Q: What does PET-OMat-S (machine-learned potential) give for the (11-20) Ga2Cu2ScMg surface (space group P-3m1) (t_film = 8.5 Å)?
A: The surface energy σ is 1.28 J m⁻².

Q: What does DFT-r2SCAN give for the (010) VTiMnS4 surface (space group Cm) (t_film = 8.1 Å) (remark: doubtful)?
A: The surface energy σ is 0.73 J m⁻².

Q: What does DFT-r2SCAN give for the (11-20) ScSH surface (space group P-6m2) (t_film = 3.5 Å)?
A: The surface energy σ is 0.81 J m⁻².

Task: estimate the DFT-HSE06 result for the (11-20) Al2B2P3As surface (space group P3m1) (t_film = 8.8 Å).
Answer: surface energy σ 0.31 J m⁻²

Q: What does DFT-PBEsol give for the (001) surface of Y4CoAg (space group C2/c) (11.6 Å film)?
A: The surface energy σ is 1.30 J m⁻².

Q: What does DFT-r2SCAN give for the (110) Al3CuNi4 surface (space group P4/mmm) (t_film = 6.1 Å)?
A: The surface energy σ is 1.79 J m⁻².

Q: What does DFT-r2SCAN give for the (010) ScYTe3 surface (space group P21/m) (t_film = 4.2 Å)?
A: The surface energy σ is 0.40 J m⁻².

Q: What does DFT-PBEsol give for the (10-10) AlPd6La2 surface (space group P-3m1) (t_film = 19.8 Å)?
A: The surface energy σ is 1.43 J m⁻².

Q: What does DFT-HSE06 give for the (101) W4VSi3 surface (space group I4/mcm) (t_film = 4.3 Å) (remark: doubtful: it includes the strain energy of another functional's geometry)?
A: The surface energy σ is 2.36 J m⁻².

Task: estimate the DFT-r2SCAN result for the (11-20) Al3Ag4 surface (space group R3m) (t_film = 5.8 Å).
Answer: surface energy σ 0.96 J m⁻²

Task: estimate the DFT-r2SCAN result for the (11-20) Ni3Co4Ir surface (space group P3m1) (t_film = 3.8 Å) (remark: doubtful: the cell isn't fully relaxed).
Answer: surface energy σ 2.50 J m⁻²

Q: What does DFT-PBEsol give for the (100) CoZrBC surface (space group P4/nmm) (t_film = 6.7 Å)?
A: The surface energy σ is 3.14 J m⁻².